{"compound": "CsLi2AsO4", "space_group": "I-42m", "method": "HSE06", "atomic volume [Å³/atom]": 14.8}
{"compound": "MnTaSe3", "space_group": "P21/m", "system": "at 1 GPa", "method": "rVV10", "total magnetic moment per atom [Bohr magnetons per atom]": 0.00}
{"compound": "intermetallic Mn5PtPdNi3", "space_group": "Amm2", "method": "HSE12s", "calculated band gap [eV]": 0.00}
{"compound": "intermetallic RuAl2", "space_group": "Cmcm", "method": "PET-OMat-S (machine-learned potential)", "atomic volume [Å³/atom]": 14.0}
{"compound": "tin hydride (SnH8)", "space_group": "I-4m2", "system": "under an applied pressure of 1 GPa", "method": "HSE06+D3", "calculated band gap [eV]": 6.58}
{"compound": "NbMoCdC", "space_group": "P-3m1", "method": "HSE06", "calculated band gap [eV]": 0.00}
{"compound": "Co2Ir6Ni", "space_group": "Fmmm", "method": "r2SCAN", "DOS within ~0.2 eV of E_F [states/eV per atom]": 1.086, "spin polarization ratio near the Fermi energy [%]": -3.15, "maximum spin magnetic moment on a single atom [μ_B]": 1.844}
{"compound": "intermetallic BaAu5", "space_group": "P6/mmm", "method": "PBEsol", "lowest Γ-point phonon frequency excluding acoustic modes (imaginary reported as negative) [cm⁻¹]": 29.83}
{"compound": "IrF4 (iridium(IV) fluoride)", "space_group": "Fdd2", "system": "under an applied pressure of 2.5 GPa", "method": "HSE06", "total magnetic moment per atom [Bohr magnetons per atom]": 0.20}
{"compound": "C8H9N3O2Se2", "space_group": "P-1", "method": "BEEF-vdW", "remark": "doubtful", "m_e* [m_e]": 7.70}
{"compound": "intermetallic NbWMn2", "space_group": "Fm-3m", "method": "MACE-MPA-0 (machine-learned potential)", "remark": "without LO-TO splitting", "maximum zone-center phonon frequency (no LO-TO splitting) [cm⁻¹]": 268}
{"compound": "Mn2N", "space_group": "Pnnm", "method": "PET-OMat-S (machine-learned potential)", "lowest Γ-point phonon frequency excluding acoustic modes (imaginary reported as negative) [cm⁻¹]": 154.3}